Calculated properties

c-In$_2$O$_3$, pair made of O-site N and In-site Ga, charge +2, spin 1/2, on the In site with 6 O at a mean 2.19 Å, about C1 symmetry, nucleus: In with 6 O at 2.10 to 2.26 Å, 3.15 Å from the atom with the most spin | HSE06 hybrid DFT (remark: the isotropic part lacks core polarization) | isotropic hyperfine coupling constant a$_{iso}$ for ¹¹⁵In: 47.8 MHz | ¹¹⁵In anisotropic HF coupling A$_{aniso}$ (A∥ = A$_{iso}$ + 2A_aniso): 5.03 MHz
Al$_7$ScN$_8$ (#8), Al-site Re, an ordered alloy, on the 2a site with 4 N neighbours at a mean 1.91 Å | HSE06 hybrid DFT | free-to-bound emission linewidth at 300 K (electron capture in charge state +2): 0.58 eV
bare Ge(100), with buckled dimers (p(2×2)), N atom (in C6H18HfN3; bonded to 2 C and Hf, and to Ge of the surface) of the adsorbed product of the step Hf(NMe2)3* → Hf(NMe2)2* + NMe2* (earlier: Hf(NMe2)4 dissociates at its bond to NMe2), coverage 0.78 per nm² | HSE06 ΔSCF on r2SCAN+rVV10 geometries (remark: its lab check passed, but had no case like this; the product may have lower forms) | N 1s core ionization energy (relative to the vacuum level of the surface with no adsorbate, calibrated using one experimental peak): 404.31 eV
alpha-phase Al$_2$O$_3$ with a clean exposed (1$\bar{1}$02) plane, ordered monolayer of the phosphonic acid C18H39O3P (R-PO(OH)2 → RPO3H* + H*, R = octadecyl, H* on a surface anion) | rev-vdW-DF2 (remark: not checked against measurements; a small difference, which magnifies errors; at one density or more, protons moved, so the layer isn't quite the equation's product) | differential reaction energy per molecule from 2.74 to 4.11 molecules/nm² (negative = favorable): -5.7 eV
surface reaction HCHO* → HCO* + H* over Ir(111) in the presence of 3.1 adsorbed acac groups per nm², 1.61 nm² cell, acac: acetylacetonate | harmonic transition-state theory on optB88-vdW//rev-vdW-DF2 (remark: the same calculation in rev-vdW-DF2 missed its lab check on clean surfaces' barriers; the layer rearranges into a higher form than its reference, and a lower one may exist; the layer has a lower arrangement that the search missed; the search may have missed a lower arrangement of the layer; the saddle is mainly another motion than the bond's breaking) | base-10 logarithm of the forward reaction rate constant in s⁻¹ at 200 °C: 11.7 | base-10 logarithm of the forward reaction rate constant in s⁻¹ at 300 °C: 11.9 | base-10 logarithm of the forward reaction rate constant in s⁻¹ at 400 °C: 12.0
amorphous indium gallium oxide (In:Ga = 1:2 in atomic ratio) with interstitial chlorine, at a site where it rests at charge -1 as a chloride ion, with Cl bonded to In at 2.50 Å, In at 2.77 Å, Fermi level at the conduction band minimum, against ½Cl2 | HISS (remark: a learned potential made the glass; not checked against measurements; one site in one model; includes a lasting rearrangement of the glass) | charged-state formation energy (q = -1): -0.97 eV
monoclinic ZrO$_2$, pair made of Zr-site Ga and O-site C, charge +3, on the O site with 3 Zr at 2.05 to 2.16 Å, atom: C with 2 O at 1.28 Å and 1 Ga at 1.92 Å, part of the defect | PBEsol ΔSCF on r2SCAN geometries (remark: such values missed their lab check; less sure, as charge may have moved towards the hole) | C 1s core-level binding energy shift relative to interstitial C in charge state +4: -2.91 eV
Ti adatom on a free-standing 1T-ZrS$_2$ monolayer with a nearest-neighbour S divacancy across the layer, one vacancy in the top and one in the bottom face | RPBE on r2SCAN+rVV10 geometries (remark: the same calculation in r2SCAN+rVV10 missed its lab check; includes a lasting relaxation of the sheet; the empty opening is metastable) | saddle-point energy for passing through, measured from the free-atom limit: -3.41 eV | transition-state energy for passing through the sheet, relative to an adatom on the pristine sheet: 1.19 eV
monoclinic HfO$_2$, pair made of Hf-site Al and Hf-site Al, net spin 1 μB at charge -1 and 0 μB at charge -2, in a metastable form at charge -1 | r2SCAN meta-GGA (remark: one charge is never the lowest (negative U); such barriers missed their lab check, and real ones can be far lower) | ΔE$_b$ for electron capture, q = -1 (classical, from potential energy curves along the configuration coordinate): 1.07 eV
additional Cl atom in a-Ti$_{42}$C$_{17}$N$_{41}$, in one cell, at the highest saddle of the easiest endless path, with nearby atoms Ti 2.21, Ti 2.30, Ti 2.33, C 2.36 Å away, without zero-point energy | PBEsol on rescaled r2SCAN geometries (remark: not checked against measurements; a site's energy may be too low, if the glass itself settled; a most stable site has a host atom moved to another place, and a lower one may have been missed; an unconverged hop may be higher; for H in metallic glasses such barriers are mostly above the measured ones; a learned potential made the glass) | energy barrier to diffusion E$_{diff}$: 3.95 eV
gaseous RuCl2Br, name: bromodichlororuthenium | G0W0@ωB97X-D3(BJ)//ωB97X-D3(BJ) (remark: not checked against measurements) | BE of occupied level 19 (levels counted from the highest, degeneracies grouped): 15.0 eV | BE of occupied level 20 (levels counted from the highest, degeneracies grouped): 24.5 eV | BE of occupied level 21 (levels counted from the highest, degeneracies grouped): 24.9 eV | BE of occupied level 22 (levels counted from the highest, degeneracies grouped): 25.4 eV
Cd-doped γ-InSe (space group R3m), 3.12% Cd on the In sublattice, 5.3×10²⁰ cm⁻³, bulk layered crystal, periodic array of neutral dopants, site beside 3 Se and 1 In (in its layer's lower half, along z), at the undoped r2SCAN+rVV10 lattice, site symmetry 3m, no spin-orbit coupling | HSE06 on r2SCAN+rVV10 geometries (remark: not checked against measurements; another form is close in energy, and other methods may prefer it) | number of free holes per dopant atom: 1